r2SCAN gives trigonal Mg3Zn3S5Se (P3m1) (uniaxial [11-20] strain of -0.75%) an average lateral strain of 0.229 %.